First-principles data

formula & symmetry & case & functional & remark & result & measured \\
\hline
Al3IrRh2 & C2/m & Sn dopant on an Al site (next to 2 Ir and 6 Rh), 1 of 12 replaced & PET-OMAD-S (machine-learned potential) & - & substitution energy E_sub 2.09 eV & - \\
PbSiC2 & P3m1 & neutral Si vacancy (site 2 of 3), 36-atom cell & WC & doubtful: the moment doesn't fit the electron count, so bands are partly filled on this k-mesh & total spin moment per cell 0.691 Bohr magnetons; maximum local spin moment 0.104 Bohr magnetons & - \\
α-PbO2-type titania (010) & - & 8.4-Å-thick slab & SCAN & - & electron affinity 4.55 eV & TiO2 (phase not stated): electron affinity = 3.9 eV \\
Rh3Te4 & C2/m & - & DFT (PBEsol) & doubtful & formation enthalpy -0.40 eV/atom & - \\
θ-CuGa2 & - & Pt dopant on a Cu site, 25% Pt doping, -0.75% biaxial strain in the (001) plane & DFT (PBE) & - & DOS near E_F (about ±0.4 eV) 0.267 states/eV per atom & - \\
MoSi4Ti2W & Pmm2 & - & DFT (PBE) & - & atomic volume 14.8 Å³ per atom & - \\
C2Hf2N3Ti3 & R3m & neutral N vacancy (site 3 of 3), 40-site supercell & DFT (PBEsol) & - & avg. 1NN radial relaxation around the defect (+ outward, − inward) 0.052 angstrom; largest host-atom relaxation distance 0.079 angstrom & - \\
ilmenite-type LiTaO3 & R-3 & (0001) surface, 19.3 Å film & DFT (PBE) & - & electron affinity 2.21 eV & - \\
zinc tantalate (001) & C2 & 11.7-Å-thick slab & DFT (PBE) & doubtful: it includes the strain energy of another functional's geometry & surface energy per unit area 1.04 J/m2 & - \\
MoWO6 & P-1 & - & PET-OMat-S (machine-learned potential) & doubtful & E_mix (ref. WO3 and MoO3, both P21/c) 21.86 meV atom⁻¹ & - \\
CdSnO3 & R32 & Ga substituting for Cd, 1 in 6 & DFT (PBEsol) & - & lattice parameter a 5.529 angstrom; unit cell dimension c 14.45 angstrom; mean dopant–neighbour distance over the 6 closest atoms 2.095 angstrom; relative change in mean atomic volume -1.598 % & - \\
Cu4OS & P-43m & - & DFT (PBEsol) & - & lattice parameter a 4.540 angstrom; crystal density 5.365 g cm⁻³; mean distance to the closest neighbouring atom 1.880 angstrom; S–neighbour distance averaged over the 4 closest atoms 2.095 angstrom & - \\